Simulation summary

7 atomic planes of N-terminated cubic (rock-salt) TaN(111) sandwiched between two fcc Ir(111) electrodes, bottom layer first, near-coincidence cell with 4, 3 and 4 surface unit cells, strain no more than 0.7%, twist angles between neighbouring crystals' close-packed directions θ1 = 30°, θ2 = 30°, parallel lead orientations (no twin) by RPBE (remark: the same calculation in r2SCAN missed its lab check; an idealized interface; a layer is distorted or partly rebuilt; counted to the lower form of the bare face) -> adhesion energy Wad between the bottom Ir and the TaN film 1.74 J/m2, work of adhesion between the TaN and the upper Ir 1.74 J/m2
CsCl-type RuAl(110) / one sheet of h-BN / CsCl-type RuAl(110) junction, bottom first, surface-cell ratio 5:12:5, strained no more than 1.4%, each crystal rotated 5° then 5° from the previous one measured between close-packed rows, zigzag rows of the sheet by r2SCAN+rVV10 (remark: the same calculation in r2SCAN missed its lab check; an idealized interface; a layer is distorted or partly rebuilt; it has moments that may be an artifact) -> work of adhesion (between the lower RuAl and the h-BN) 0.85 J/m²
the CsCl-type RhAl(110) / 7 atomic planes of N-terminated rock-salt TaN(111) / CsCl-type RhAl(110) junction, listed from the bottom up, matched at 8:12:8 surface cells, strained by up to 2.9%, each crystal's close-packed rows turned from the last one's by 7° then 7° by GGA-PBEsol (remark: the same calculation in r2SCAN missed its lab check; an idealized interface; a layer is distorted or partly rebuilt; this functional has a lower form; counted to the lower form of the bare face) -> work of adhesion at the bottom RhAl/TaN interface 1.17 J/m2, work of adhesion between the TaN and the upper RhAl 1.16 J/m2